First-principles data

Q: What does r²SCAN + spin-orbit coupling give for holes in Pb2TiO4 (space group Pnma)?
A: The Seebeck coefficient at 900 K (doping 1e+18 per cm³) is 758 μV/K, the Seebeck coefficient at 900 K (doping 1e+19 per cm³) is 560 μV/K, the Seebeck coefficient at 900 K (doping 1e+20 per cm³) is 362 μV/K and the Seebeck coefficient at 900 K (doping 1e+21 per cm³) is 174 μV/K.

Q: What does HSE06 + spin-orbit coupling give for p-type transport in Sr2Ag2ZrS5 (space group C2/m)?
A: The Seebeck coefficient at 600 K (doping 1e+18 per cm³) is 544 μV/K, the Seebeck coefficient at 600 K (doping 1e+19 per cm³) is 347 μV/K, the Seebeck coefficient at 600 K (doping 1e+20 per cm³) is 167 μV/K and the Seebeck coefficient at 600 K (doping 1e+21 per cm³) is 60 μV/K.

Q: What does r²SCAN+rVV10 give for Pb2CdO2Cl2 (space group C2/m) (at 300 K)?
A: The lattice thermal conductivity is 2.0 W/(m K), the isotopically pure lattice thermal conductivity is 2.0 W/(m K), the lattice thermal conductivity in 100 nm grains is 1.5 W/(m K), the lattice thermal diffusivity is 1.1 mm²/s, the isochoric heat capacity is 1.77 MJ/(m³ K) and the heat capacity weighted anharmonic linewidth percent of frequency is 4.0.

Q: What does r2SCAN give for L12 Zr3In?
A: The root mean square Fermi speed is 0.43 ×10⁶ m/s, the coupling weighted logarithmic mean phonon energy is 14 meV, the coupling weighted root mean square phonon energy is 16 meV, the lambda times mean square phonon energy is 110 meV², the phonon energy below which half of lambda lies is 16 meV and the highest phonon energy is 24 meV.